crystal; space group; case; theory; remark; result
half-monolayer (2×1) phase of O in triply coordinated sites on Mo(110); -; "C atom (bonded to 3 H and Si; one of 2 alike) of intact adsorbed SiMe2(NMe2)2, at a coverage of 0.89/nm²"; r2SCAN ΔSCF on r2SCAN+rVV10 geometries; not checked against measurements; initial-state part of the C 1s shift (relative to C bonded to 3 H and Si in gaseous SiMe2(NMe2)2, after adding the adsorbate-free surface's work function) 1.04 eV
α-cristobalite SiO2(101) slab with single (Q3) silanols at a coverage of 4.9 nm⁻²; -; "C atom (in a molecule with no bond to the surface; bonded to O and 2 C) of intact adsorbed acetone, at a coverage of 0.61/nm²"; r2SCAN ΔSCF on r2SCAN+rVV10 geometries; not checked against measurements; initial-state part of the C 1s shift (relative to C bonded to O and 2 C in gaseous acetone) 1.39 eV
TiN(111) slab capped by a complete O plane in place of the next N plane, with one O–H bond per three capping O atoms; -; "C atom (bonded to 3 H and Al; one of 3 alike) of intact adsorbed AlMe3, at a coverage of 1.08/nm²"; r2SCAN ΔSCF on r2SCAN+rVV10 geometries; "not checked against measurements; an idealized termination"; initial-state part of the C 1s shift (relative to C bonded to 3 H and Al in gaseous AlMe3, after adding the adsorbate-free surface's work function) -0.93 eV
clean (110) surface of RuAl; -; "C atom (bonded to 2 H and 2 C; one of 2 alike) of intact adsorbed tricarbonyl(1,3-cyclohexadiene)ruthenium, at a coverage of 1.00/nm²"; r2SCAN ΔSCF on r2SCAN+rVV10 geometries; not checked against measurements; initial-state part of the C 1s shift (relative to C bonded to 2 H and 2 C in gaseous Ru(chd)(CO)3, after adding the adsorbate-free surface's work function) 0.31 eV
4H-SiC/SiO2 heterostructure formed on the polar faces (model no. 4); -; "C atom (bonded to 1 C at 1.57 Å and 3 Si at 1.92 to 1.95 Å; 1.6 Å from the defect's centre; 1.3 Å into the 4H-SiC from the interface at the Si face (0001) of 4H-SiC) at a C dangling bond (backed by three C, a C on a Si site of the top layer) (charge 0; spin moment 1 μB; 1.1 Å into the 4H-SiC from the interface at the Si face (0001) of 4H-SiC) in a stack"; PBEsol ΔSCF on HSE06 geometries; "atoms' shifts narrowly missed their lab check; one small model of the interface"; "initial-state part of the defect-induced C 1s BE shift (same atom, with vs. without the defect) 0.16 eV; screening part of the defect-induced C 1s core-level shift (same atom, with vs. without the defect) -0.02 eV"
α-Al2O3; R-3c; C substitutional on O neighboring a Cl substitutional on O (C_O–Cl_O), charge +1, atom: C with 4 Al at 1.97 to 2.08 Å and 1 Cl at 1.99 Å, part of the defect; r2SCAN ΔSCF; such values missed their lab check; initial-state C 1s binding-energy shift with respect to the C_Al defect with charge +1 -7.63 eV
clean W(110) surface; -; "C atom (in C3H7Si; bonded to 2 H and 2 C) of reacted Si(nPr)Cl3 (split into C3H7Si (on W) and 3 × Cl (on W)), at a coverage of 0.88/nm²"; r2SCAN ΔSCF on r2SCAN+rVV10 geometries; "not checked against measurements; other products may be lower"; initial-state part of the C 1s shift (relative to C bonded to 2 H and 2 C in gaseous Si(nPr)Cl3, after adding the adsorbate-free surface's work function) 0.36 eV
Ru(0001)-(2×2) with 0.25 ML of O in hcp sites; -; "C atom (bonded to 3 H and C; one of 2 alike) of intact adsorbed Ru(EtCp)2, at a coverage of 0.99/nm²"; r2SCAN ΔSCF on r2SCAN+rVV10 geometries; not checked against measurements; initial-state part of the C 1s shift (relative to C bonded to 3 H and C in gaseous Ru(EtCp)2, after adding the adsorbate-free surface's work function) 1.13 eV
F/Si(100)-(2×1) (1 ML, one F per dimer atom); -; "C atom (bonded to H, N and C; one of 2 alike) of intact adsorbed pyridine, at a coverage of 0.85/nm²"; r2SCAN ΔSCF on r2SCAN+rVV10 geometries; "not checked against measurements; at best metastable, as a reacted form is lower"; initial-state part of the C 1s shift (relative to C bonded to H, N and C in gaseous pyridine) 2.99 eV
β-Si3N4(0001) surface with 6.0 NH2 and 6.0 NH groups per nm²; -; "C atom (in C10H14IrO4; bonded to O and 2 C; one of 4 alike) of the adsorbed product of the step N-H* + Ir(acac)3 → N-Ir(acac)2* + Hacac, at a coverage of 0.67/nm²"; r2SCAN ΔSCF on r2SCAN+rVV10 geometries; "not checked against measurements; the product may have lower forms"; initial-state part of the C 1s shift (relative to C bonded to O and 2 C in gaseous Ir(acac)3) 0.07 eV
clean Cu(111) surface; -; C atom (bonded to 3 H and C) of intact adsorbed Si(nPr)(OMe)3, at a coverage of 0.67/nm²; r2SCAN ΔSCF on r2SCAN+rVV10 geometries; not checked against measurements; initial-state part of the C 1s shift (relative to C bonded to 3 H and C in gaseous Si(nPr)(OMe)3, after adding the adsorbate-free surface's work function) 0.94 eV
monoclinic ZrO2; -; C substitutional on O neighboring a N substitutional on O (C_O–N_O), charge +1, on the O site with 3 Zr at 2.05 to 2.16 Å, atom: C with 1 N at 1.28 Å and 4 Zr at 2.34 to 2.84 Å, part of the defect; r2SCAN ΔSCF; such values missed their lab check; C 1s initial-state CLS vs. C_i (q = +4) -6.37 eV
bare hexagonal La2O3(0001) surface; -; "C atom (in C3H9Si; bonded to 3 H and Si; one of 2 alike) of the adsorbed product of the step SiMe3(NMe2) → SiMe3* + NMe2*, at a coverage of 0.83/nm²"; r2SCAN ΔSCF on r2SCAN+rVV10 geometries; "not checked against measurements; the product may have lower forms"; initial-state contribution to the C 1s core-level shift relative to C bonded to 3 H and Si in gas-phase SiMe3(NMe2) 0.25 eV
bare Ir(111); -; "C atom (bonded to 3 H and C; C-C 1.53 Å) of intact adsorbed Ru(EtCp)2, coverage 0.98 per nm²"; r2SCAN ΔSCF on r2SCAN+rVV10 geometries; "not checked against measurements; partly dissociated, with a bond stretched by over 18%; at best metastable, as a reacted form is lower"; initial-state part of the C 1s shift (relative to C bonded to 3 H and C in gaseous Ru(EtCp)2, after adding the adsorbate-free surface's work function) 2.02 eV
clean Co(0001) surface; -; "C atom (in CH3Al; bonded to 3 H and Al) of reacted AlMe2Cl (split into CH3Al (on Co), CH3 (on Co) and Cl (on Co)), at a coverage of 1.19/nm²"; r2SCAN ΔSCF on r2SCAN+rVV10 geometries; "not checked against measurements; other products may be lower"; initial-state part of the C 1s shift (relative to C bonded to 3 H and Al in gaseous AlMe2Cl, after adding the adsorbate-free surface's work function) 0.76 eV
Si-terminated bare CoSi2(111) surface (outermost trilayer Si-Co-Si); -; "C atom (bonded to 3 H and Si; one of 3 alike) of intact adsorbed SiMe3(OH), at a coverage of 0.91/nm²"; r2SCAN ΔSCF on r2SCAN+rVV10 geometries; not checked against measurements; initial-state part of the C 1s shift (relative to C bonded to 3 H and Si in gaseous SiMe3(OH), after adding the adsorbate-free surface's work function) 1.54 eV